Calculated properties

formula	symmetry	case	functional	direction-averaged hole mass mh (harmonic mean) [m₀]
C4H7I2NTe2	Cc	+3.6% uniaxial strain along [001]	r²SCAN+SOC	3.193